Computed values

Formula & Case & Theory & Remark & Result \\
\hline
aqueous ligand exchange [Sc(H2O)7]³⁺ + C4H4O6²⁻ → [Sc(C4H4O6)(H2O)4]⁺ + 3 H2O & ligand, in any protonation state: L-tartrate & r²SCAN-D4/SMD//B3LYP-D4 with 12 explicit outer waters & the same calculation in ωB97M-V/SMD missed its lab check; the method's mean absolute error on like measurements is 1.9 log units & lg K for complex formation at 25 °C 8.5 \\
aqueous equilibrium [Ag(CN)2]⁻ + CN⁻ ⇌ [Ag(CN)3]²⁻ & ligand, in any protonation state: cyanide & PBE0-D3(BJ)/SMD//B3LYP-D4 with 12 explicit outer waters & the same calculation in ωB97M-V/SMD missed its lab check; the method's mean absolute error on like measurements is 2.2 log units & lg K for complex formation at 25 °C 3.1 \\
complexation reaction [Cu(H2O)4]⁺ + C4H5NO4²⁻ → [Cu(C4H5NO4)(H2O)]⁻ + 3 H2O in water & ligand, in any protonation state: L-aspartate & DLPNO-CCSD(T)/CBS//B3LYP-D4 plus ωB97M-V/SMD solvation with no outer waters & the same calculation in ωB97M-V/SMD missed its lab check; the method's mean absolute error on like measurements is 9.5 log units & lg K for complex formation at 25 °C 16.0 \\
aqueous complexation reaction [Co(H2O)6]2+ + C2H3N3 = [Co(C2H3N3)(H2O)5]2+ + H2O & ligand, in any protonation state: 1,2,4-triazole & ωB97M-V/C-PCM//B3LYP-D4 with no outer waters & the same calculation in ωB97M-V/SMD missed its lab check & lg K for complex formation at 25 °C 2.8 \\
C3H5O3⁻ binding to [Al(H2O)6]³⁺ in water to give [Al(C3H5O3)(H2O)4]²⁺ with release of 2 H2O & ligand, in any protonation state: L-lactate & r²SCAN-D4/SMD//B3LYP-D4 with no outer waters & the same calculation in ωB97M-V/SMD missed its lab check; the method's mean absolute error on like measurements is 8.8 log units & lg K for complex formation at 25 °C 11.7 \\
binding of C10H8N2 to [Ru(H2O)6]³⁺ in water to give [Ru(C10H8N2)(H2O)4]³⁺ and 2 H2O & ligand, in any protonation state: 2,2′-bipyridine & ωB97M-V/SMD//B3LYP-D4 with no outer waters & this method missed its lab check; the method's mean absolute error on like measurements is 8.1 log units & lg K for complex formation at 25 °C 25.7; standard Gibbs free energy change for the reaction at 25 °C -146.7 kJ/mol \\
the aqueous equilibrium [Cu(H2O)4]⁺ + CN⁻ ⇌ [Cu(CN)(H2O)3] + H2O & ligand, in any protonation state: cyanide & LC-ωPBE-D3(BJ)/SMD//B3LYP-D4 with no outer waters & the same calculation in ωB97M-V/SMD missed its lab check; the method's mean absolute error on like measurements is 8.8 log units & lg K for complex formation at 25 °C 19.8 \\
reaction [Zn(C3H2O4)(H2O)4] + C3H2O4²⁻ ⇌ [Zn(C3H2O4)2(H2O)]²⁻ + 3 H2O in aqueous solution & ligand, in any protonation state: malonate & r²SCAN-D4/SMD//B3LYP-D4 with 12 explicit outer waters & the same calculation in ωB97M-V/SMD missed its lab check; the method's mean absolute error on like measurements is 1.9 log units & lg K for complex formation at 25 °C 1.4 \\